crystal; system; theory; remark; result
a-In–Ga–Zn–O with cation ratio In:Ga:Zn = 1:4:1; "O atom (bonded to 1 In and 2 Ga; 3.16 Å from the defect) at an O vacancy (charge 0; the missing O was bonded to 1 Ga and 2 Zn; nearest metals Zn at 1.5 Å, Ga at 1.7 Å, Zn at 1.9 Å, Ga at 3.2 Å and In at 3.6 Å)"; HSE06 on r2SCAN geometries; "such values missed their lab check; a learned potential made the glass; includes a lasting rearrangement of the glass"; oxygen-17 quadrupolar coupling C_Q 6.13 MHz
SiMe3Cl adsorbed on amorphous Ta2O5 with 4.7 OH per nm²; associative (non-dissociative) adsorption at 0.79 nm⁻²; r2SCAN+rVV10; "one small patch, and a learned potential made the glass; the surface is metastable, as it has a lower form; at best metastable, as a reacted form is lower in r2SCAN+rVV10"; "total Bader charge summed over the adsorbate atoms, net of nuclear charge 0.03 e; change in vacuum level on adsorption 0.10 eV"